## ordered Hf₀.₅Zr₀.₅O₂ (space group No. 7), N atom occupying an O lattice site, polar orthorhombic phase, Hf and Zr in alternate (001) planes, charge 0, spin 1/2, on the O site with 2 Hf and 1 Zr at a mean 2.11 Å, about C1 symmetry, nucleus: Hf with 1 N at 2.10 Å and 6 O at 2.11 to 2.24 Å, 2.1 Å from the atom with the most spin
DD-PBE0 on HSE06 geometries results
remark: this charge is never the stable one; the isotropic part lacks core polarization
isotropic ¹⁷⁷Hf hyperfine coupling a: -25.4 MHz
axial ¹⁷⁷Hf hyperfine coupling b (A∥ = a + 2b): 0.64 MHz

## monoclinic hafnium oxide, Hf vacancy, charge -1, spin 1/2, about C1 symmetry, nucleus: Hf with 7 O at 2.02 to 2.26 Å, 3.1 Å from the atom with the most spin
r²SCAN on HSE06 geometries results
remark: the state is in doubt; the isotropic part lacks core polarization
isotropic ¹⁷⁷Hf hyperfine coupling a: -7.00 MHz
axial ¹⁷⁷Hf hyperfine coupling b (A∥ = a + 2b): 0.50 MHz

## hafnium silicate (HfSiO₄) (space group No. 141), P atom occupying a Si lattice site, charge 0, spin 1/2, about C2 symmetry, nucleus: Hf with 8 O at 2.11 to 2.28 Å, 3.72 Å from the atom with the most spin, mean of 2 alike
r²SCAN on HSE06 geometries results
remark: this charge is never the stable one; the isotropic part lacks core polarization
isotropic ¹⁷⁷Hf hyperfine coupling a: 4.53 MHz
axial ¹⁷⁷Hf hyperfine coupling b (A∥ = a + 2b): 0.30 MHz